Calculated properties

Formula & Symmetry & System & Functional & Remark & Result & experiment \\
\hline
GaTe (gallium telluride) & R3m & freestanding sheet, 2 layers & DFT (LDA) & doubtful & ionization potential (IP) 5.1 eV & GaTe (C2/m): ionisation energy 4.95 eV \\
NbWS2Se2 & Cm & freestanding sheet, 1 layer & PBE+D3(BJ) & - & heat of formation -0.8 eV per atom & - \\
CrFeSeTe(11-20) surface & P3m1 & 3.9 Å film & DFT-PBEsol & - & work function Φ 4.4 eV & - \\
2H-silicon carbide & - & Sb_Si center, under -0.75% of biaxial strain in the (0001) plane, 25% Sb & DFT-PBEsol & - & total spin magnetic moment of the cell 0.993 μ_B; largest on-site spin moment 0.202 μ_B & - \\
Mo3TeSe5 & - & freestanding sheet & DFT-PBE & doubtful & ionization potential (IP) 5.1 eV & - \\
inverse perovskite Sc3InN & - & - & DFT-PBE & - & bulk elastic modulus 106 GPa & - \\
SiMoN2 & P3m1 & neutral v_Mo center, 36-atom cell & DFT-PBE & - & mean outward displacement of first-shell atoms from the defect site 0.086 Å; maximum host-atom displacement 0.133 Å & - \\
SrHfRu2Si2 & P4mm & neutral Ru_Hf center, 24-atom cell, from the pure elements & PET-OMAD-S (machine-learned potential) & - & energy of formation 2.5 eV & - \\
Sn2SSe & Pmn21 & (100) surface, 4.1 Å film & hybrid DFT (HSE06) & - & electron affinity χ 3.9 eV & - \\
TiSi2 (titanium disilicide) & - & (001)-oriented slab, about 9 Å thick, with Zr for the outermost Ti & DFT-PBE & - & electronic density of states near the Fermi level (within about 0.2 eV) 0.617 states/eV per atom & - \\
AgGaTe2 & I-42d & - & r2SCAN+D3(BJ) & doubtful: it includes the strain energy of another functional's geometry & heat of formation -0.3 eV per atom & formation enthalpy -119.6 kJ/mol (298 K, EMF) \\
Cu2ZnSnSTeSe2 & P1 & - & PET-OMat-S (machine-learned potential) & - & volume 24 Å3/atom & - \\
In2GaSb2As(010) surface & Cm & 9.0 Å film & PBE+D3(BJ) & doubtful: it includes the strain energy of another functional's geometry & surface energy per unit area 0.6 J m-2 & - \\
CuAlCr4S8 & I-4m2 & neutral Cu_S center (next to 1 Al and 3 Cr), 28-atom cell & DFT-PBEsol & doubtful: the moment doesn't fit the electron count, so bands are partly filled on this k-mesh & total spin magnetic moment of the cell 23.44 μ_B; largest on-site spin moment 2.890 μ_B & - \\
Cu3In2AlO6(100) surface & C2/m & 14.3 Å film & DFT-PBE & - & mean nearest-neighbour (NN) spacing 1.893 Å; separation of the film's two opposite outermost atomic planes 13.64 Å; min. internuclear distance 1.807 Å & - \\
Ag3ClF2 & I4/mmm & - & PET-MAD-S 1.6 (machine-learned potential) & doubtful: the cell and its end members may not have kept one structure & formation energy referenced to the Fm-3m phases of AgF and AgCl 12.96 meV/atom & - \\